DFT results

scandium rhodium silicide ScRh2Si2 (I4/mmm) by vdW-DF2 → elastic constant C33 240.8 GPa, elastic constant C44 49.64 GPa, Poisson's ratio (Hill average) 0.303, longitudinal speed of sound in a polycrystal 5.958 km/s, transverse speed of sound in a polycrystal 3.169 km/s, elastic Debye temperature 413.3 K
Ir-Co-Al compound IrCo3Al4 (P4/mmm) by hybrid DFT (HSE06) → elastic constant C33 404.0 GPa, elastic constant C44 156.6 GPa, Poisson's ratio (Hill average) 0.222, longitudinal speed of sound in a polycrystal 6.987 km/s, transverse speed of sound in a polycrystal 4.177 km/s, elastic Debye temperature 606.1 K
ordered In0.5Ga0.5S (I4/mcm) by DFT (r2SCAN) → elastic constant C33 118.0 GPa, elastic constant C44 26.70 GPa, Poisson's ratio (Hill average) 0.223, longitudinal speed of sound in a polycrystal 4.089 km/s, transverse speed of sound in a polycrystal 2.442 km/s, elastic Debye temperature 283.0 K
CsBaAs (P4/nmm) by DFT (PBEsol) → elastic constant C33 30.89 GPa, elastic constant C44 4.63 GPa, Poisson's ratio (Hill average) 0.324, longitudinal speed of sound in a polycrystal 2.534 km/s, transverse speed of sound in a polycrystal 1.292 km/s, elastic Debye temperature 121.9 K
Rb4SeTe (P4/mmm) by DFT (PBEsol) → elastic constant C33 24.22 GPa, elastic constant C44 5.67 GPa, Poisson's ratio (Hill average) 0.304, longitudinal speed of sound in a polycrystal 2.599 km/s, transverse speed of sound in a polycrystal 1.379 km/s, elastic Debye temperature 128.1 K
osmium aluminum silicide Os4Al3Si (P4/mmm) by HISS → elastic constant C33 460.2 GPa, elastic constant C44 158.0 GPa, Poisson's ratio (Hill average) 0.276, longitudinal speed of sound in a polycrystal 5.943 km/s, transverse speed of sound in a polycrystal 3.305 km/s, elastic Debye temperature 466.6 K
zirconium germanide Zr2Ge (I4/mcm) by BEEF-vdW → elastic constant C33 225.6 GPa, elastic constant C44 103.0 GPa, Poisson's ratio (Hill average) 0.215, longitudinal speed of sound in a polycrystal 5.790 km/s, transverse speed of sound in a polycrystal 3.489 km/s, elastic Debye temperature 421.9 K
zirconium silicide Zr2Si (I4/mcm) by DFT (r2SCAN) → elastic constant C33 253.8 GPa, elastic constant C44 116.6 GPa, Poisson's ratio (Hill average) 0.205, longitudinal speed of sound in a polycrystal 6.587 km/s, transverse speed of sound in a polycrystal 4.011 km/s, elastic Debye temperature 491.0 K
Ca-Nb-Ir compound CaNb2Ir2 (I4/mmm) by DFT (PBEsol) → elastic constant C33 221.3 GPa, elastic constant C44 45.85 GPa, Drude plasma energy (mean over directions) 3.575 eV, Drude plasma energy (in the basal plane) 3.617 eV, Drude plasma energy (along c) 3.489 eV, resistivity times mean free path, ρλ (mean over directions) 17.10 10⁻¹⁶ Ω m²
TaBSe (R-3m) by rVV10 → elastic constant C33 82.56 GPa, elastic constant C44 19.96 GPa, Poisson's ratio (Hill average) 0.243
HfZrV2Si2 (I4mm) by DFT (PBEsol) → elastic constant C33 342.1 GPa, elastic constant C44 108.8 GPa, Poisson's ratio (Hill average) 0.314
rubidium sodium rhodium bromide Rb2NaRhBr6 (P-3m1) by DFT (PBEsol) → elastic constant C33 16.54 GPa, elastic constant C44 2.94 GPa, Poisson's ratio (Hill average) 0.255, longitudinal speed of sound in a polycrystal 2.053 km/s, transverse speed of sound in a polycrystal 1.177 km/s, elastic Debye temperature 121.9 K
lanthanum zinc silicide LaZnSi (I-4m2) by DFT (PBEsol) → elastic constant C33 181.7 GPa, elastic constant C44 61.69 GPa, Drude plasma energy (mean over directions) 2.903 eV, Drude plasma energy (in the basal plane) 2.762 eV, Drude plasma energy (along c) 3.167 eV, resistivity times mean free path, ρλ (mean over directions) 22.05 10⁻¹⁶ Ω m²
Cd4STe3 (I-42m) by DFT (PBEsol) → elastic constant C33 56.84 GPa, elastic constant C44 20.84 GPa, highest zone-centre vibration of the computed cell 254.3 cm⁻¹, Poisson's ratio (Hill average) 0.353, longitudinal speed of sound in a polycrystal 3.383 km/s, transverse speed of sound in a polycrystal 1.611 km/s
Sc3Au2Zn (P4/mmm) by DFT (r2SCAN) → elastic constant C33 130.4 GPa, elastic constant C44 59.58 GPa, Poisson's ratio (Hill average) 0.310, longitudinal speed of sound in a polycrystal 4.321 km/s, transverse speed of sound in a polycrystal 2.265 km/s, elastic Debye temperature 282.5 K
rubidium sodium lithium telluride RbNaLi2Te2 (P4mm) by DFT (PBEsol) → elastic constant C33 16.87 GPa, elastic constant C44 6.09 GPa, Poisson's ratio (Hill average) 0.269, longitudinal speed of sound in a polycrystal 2.809 km/s, transverse speed of sound in a polycrystal 1.579 km/s, elastic Debye temperature 169.5 K
YOs2Al2B (P4/mmm) by DFT (PBEsol) → elastic constant C33 283.1 GPa, elastic constant C44 69.04 GPa, Poisson's ratio (Hill average) 0.250, longitudinal speed of sound in a polycrystal 5.740 km/s, transverse speed of sound in a polycrystal 3.314 km/s, elastic Debye temperature 437.0 K
SrCaO2 (I41/amd) by DFT (PBEsol) → elastic constant C33 210.5 GPa, elastic constant C44 62.94 GPa, Poisson's ratio (Hill average) 0.232, longitudinal speed of sound in a polycrystal 6.675 km/s, transverse speed of sound in a polycrystal 3.942 km/s, elastic Debye temperature 523.7 K
LaPd4Al3 (R-3m) by hybrid DFT (HSE06) → elastic constant C33 151.1 GPa, elastic constant C44 39.50 GPa, Poisson's ratio (Hill average) 0.321, longitudinal speed of sound in a polycrystal 4.749 km/s, transverse speed of sound in a polycrystal 2.436 km/s, elastic Debye temperature 311.6 K
titanium niobium nitride Ti2NbN3 (I4/mmm) by DFT (r2SCAN) → elastic constant C33 639.3 GPa, elastic constant C44 144.7 GPa, Poisson's ratio (Hill average) 0.252, longitudinal speed of sound in a polycrystal 9.223 km/s, transverse speed of sound in a polycrystal 5.307 km/s, elastic Debye temperature 815.2 K
Ti-Ta-Cu compound Ti4TaCu3 (P4/mmm) by DFT (r2SCAN) → elastic constant C33 191.4 GPa, elastic constant C44 65.22 GPa, Poisson's ratio (Hill average) 0.375, longitudinal speed of sound in a polycrystal 4.965 km/s, transverse speed of sound in a polycrystal 2.219 km/s, elastic Debye temperature 301.9 K
CuAsS (P-3m1) by DFT (PBEsol) → elastic constant C33 172.3 GPa, elastic constant C44 26.38 GPa, Poisson's ratio (Hill average) 0.368, longitudinal speed of sound in a polycrystal 4.752 km/s, transverse speed of sound in a polycrystal 2.173 km/s, elastic Debye temperature 274.2 K
AgPd5Al4 (P4/mmm) by DFT (PBEsol) → elastic constant C33 190.9 GPa, elastic constant C44 83.25 GPa, Poisson's ratio (Hill average) 0.355, longitudinal speed of sound in a polycrystal 5.203 km/s, transverse speed of sound in a polycrystal 2.464 km/s, elastic Debye temperature 339.5 K
scandium ruthenium rhodium boride ScRuRh2B (P4/mmm) by DFT (PBEsol) → elastic constant C33 468.7 GPa, elastic constant C44 103.4 GPa, Drude plasma energy (mean over directions) 4.181 eV, Drude plasma energy (in the basal plane) 3.808 eV, Drude plasma energy (along c) 4.842 eV, resistivity times mean free path, ρλ (mean over directions) 13.05 10⁻¹⁶ Ω m²
Y-Ni-Ag compound Y3NiAg2 (P4/mmm) by DFT (PBEsol) → elastic constant C33 116.9 GPa, elastic constant C44 31.73 GPa, Poisson's ratio (Hill average) 0.331, longitudinal speed of sound in a polycrystal 4.172 km/s, transverse speed of sound in a polycrystal 2.096 km/s, elastic Debye temperature 251.8 K
titanium molybdenum sulfide TiMoS4 (R3m) by rVV10 → elastic constant C33 50.54 GPa, elastic constant C44 10.86 GPa, Poisson's ratio (Hill average) 0.272
InGeSbS (P3m1) by rev-vdW-DF2 → elastic constant C33 25.74 GPa, elastic constant C44 15.39 GPa, Poisson's ratio (Hill average) 0.247
KSrSCl (R3m) by DFT (PBEsol) → elastic constant C33 38.08 GPa, elastic constant C44 16.55 GPa, Poisson's ratio (Hill average) 0.255, longitudinal speed of sound in a polycrystal 4.196 km/s, transverse speed of sound in a polycrystal 2.406 km/s, elastic Debye temperature 258.5 K
Rh-Pt-Zn compound RhPt2Zn3 (P4/mmm) by DFT (PBEsol) → elastic constant C33 266.7 GPa, elastic constant C44 105.5 GPa, Drude plasma energy (mean over directions) 5.159 eV, Drude plasma energy (in the basal plane) 5.323 eV, Drude plasma energy (along c) 4.815 eV, resistivity times mean free path, ρλ (mean over directions) 16.89 10⁻¹⁶ Ω m²
CsRbOsO4 (I-4) by hybrid DFT (HSE06) → elastic constant C33 18.20 GPa, elastic constant C44 2.21 GPa, Poisson's ratio (Hill average) 0.388, longitudinal speed of sound in a polycrystal 2.177 km/s, transverse speed of sound in a polycrystal 0.931 km/s, elastic Debye temperature 103.4 K
Nb2Cr3Co (R-3m) by hybrid DFT (HSE06) → elastic constant C33 473.4 GPa, elastic constant C44 46.71 GPa, Poisson's ratio (Hill average) 0.382, longitudinal speed of sound in a polycrystal 6.365 km/s, transverse speed of sound in a polycrystal 2.785 km/s, elastic Debye temperature 396.5 K
magnesium iridium copper germanide Mg4IrCuGe2 (P-6m2) by DFT (PBEsol) → elastic constant C33 136.0 GPa, elastic constant C44 46.73 GPa, Poisson's ratio (Hill average) 0.261, longitudinal speed of sound in a polycrystal 5.029 km/s, transverse speed of sound in a polycrystal 2.861 km/s, elastic Debye temperature 367.4 K